RPBE gives a Si dangling bond (backed by two Si and one O) near the interface of HfSiO4 on Si(001) (0.6 Å into the Si from interface 2, the lower (001) face of Si against HfSiO4, total charge 0, reaction: Si• + H2 → Si-H + H) (remark: one path at one site in one model; the released atom ends up bonded, not free; the same calculation in HSE06 missed its lab check) a forward barrier of 0.69 eV, a reverse barrier of 0.82 eV and a reaction energy (final less initial state) of -0.13 eV. HSE06 gives an O vacancy near the interface of amorphous SiO2 on rutile SnO2(101) (0.3 Å into the rutile SnO2 from interface 1, total charge +1, reaction: H in the O vacancy → the vacancy + H on a nearby anion) (remark: one path at one site in one model; not checked against measurements) a forward barrier of 0.90 eV, a reverse barrier of 0.04 eV and a reaction energy (final less initial state) of 0.87 eV. HISS predicts that a silicon dangling bond back-bonded to three nitrogen atoms near the interface of Si3N4 on polar GaN faces (5.1 Å into the amorphous Si3N4 from interface 2, the N face, (000-1), of GaN against Si3N4, total charge 0, reaction: Si-H + H′2 → Si-H′ + HH′) (remark: one path at one site in one model; a route with other bond changes is lower; not checked against measurements) has a forward barrier of 3.02 eV and a reverse barrier of 3.02 eV. LC-ωPBE gives a C dangling bond (backed by three C) near the interface of SiO2 on diamond(111) (0.8 Å into the diamond from interface 2, total charge 0, reaction: C• + H2 → C-H + H) (remark: one path at one site in one model; not checked against measurements) a forward barrier of 0.15 eV, a reverse barrier of 0.46 eV and a reaction energy (final less initial state) of -0.32 eV. HSE06 gives the •Ge≡Ge3 defect near the GeO2/Ge(001) interface (0.9 Å into the Ge from interface 1, total charge 0, reaction: Ge-H + HF → Ge-F + H2) (remark: one path at one site in one model; may include a change elsewhere in the stack; not checked against measurements) a forward barrier of 1.77 eV, a reverse barrier of 1.45 eV and a reaction energy (final less initial state) of 0.32 eV. RPBE predicts that a regular Zr-O bond near the interface of amorphous ZrO2 on amorphous SiO2 (2.1 Å into the amorphous ZrO2 from interface 1, total charge 0, reaction: Zr-O + H2O → Zr-OH + H-O) (remark: one path at one site in one model; the bonds that change differ from those named; an end point may not be fully relaxed; may include a change elsewhere in the stack; more than one step, with one saddle converged; not checked against measurements) has a forward barrier of 1.50 eV. LC-ωPBE predicts that a Si dangling bond (backed by three Si, a centre of the Pb family) near the interface of Si(110) surface covered with SiO2 (0.8 Å into the Si from interface 2, total charge 0, reaction: Si• + H2 → Si-H + H) (remark: one path at one site in one model; the released atom ends up bonded, not free; the same calculation in HSE06 missed its lab check) has a forward barrier of 1.27 eV, a reverse barrier of 0.51 eV and a reaction energy (final less initial state) of 0.76 eV. r²SCAN+rVV10 predicts that the As_2O≡Ga• defect near the interface of Al2O3 on cation-ended In0.5Ga0.5As(001) (0.5 Å into the In0.5Ga0.5As from interface 1, the upper cation-terminated (001) face of In0.5Ga0.5As against Al2O3, total charge 0, reaction: Ga• + H2O → Ga-OH + H) (remark: one path at one site in one model; the released atom ends up bonded, not free; the reactants have a lower arrangement; not checked against measurements) has a forward barrier of 0.94 eV. r²SCAN+rVV10 predicts that a regular Al-Sn bond near the interface of amorphous Al2O3 on SnO(001) (0.7 Å into the SnO from interface 1, total charge 0, reaction: Al-Sn + H2O → Al-OH + H-Sn) (remark: one path at one site in one model; an end point may not be fully relaxed; the reactants have a lower arrangement; not checked against measurements) has a forward barrier of 1.99 eV and a reaction energy (final less initial state) of 0.48 eV. HSE06 gives a Si dangling bond (backed by two Si and one Ge, a centre of the Pb family) near the interface of SiO2 on biaxially strained Si0.5Ge0.5(001) (in-plane lattice constant of Si) (0.9 Å into the Si0.5Ge0.5 from interface 1, total charge +1, reaction: Si-H + H in a bond of the channel → bare Si + H2) (remark: one path at one site in one model; this method missed its lab check) a forward barrier of 1.34 eV, a reverse barrier of 0.75 eV and a reaction energy (final less initial state) of 0.60 eV. r²SCAN predicts that oxygen vacancy near the a-HfO2/a-InGa3Zn2O8 interface (6.3 Å into the amorphous InGa3Zn2O8 from interface 1, total charge 0, reaction: the O vacancy + H2 → 2 H on its cations) (remark: one path at one site in one model; an end point may not be fully relaxed; not checked against measurements) has a forward barrier of 0.59 eV, a reverse barrier of 1.14 eV and a reaction energy (final less initial state) of -0.55 eV. RPBE predicts that host In-O bond close to the interface of an amorphous SiO2 film on amorphous InGaZnO4 (1.8 Å into the amorphous InGaZnO4 from interface 1, total charge 0, reaction: among the atoms of In-O + HF, a step that breaks In-O, In-O, Zn-O, Zn-F, Zn-O and O-H and forms In-O, In-F, Zn-O, Zn-O and O-H) (remark: one path at one site in one model; a more direct path may be much lower; may include a change elsewhere in the stack; not checked against measurements) has a forward barrier of 0.98 eV and a reverse barrier of 1.19 eV.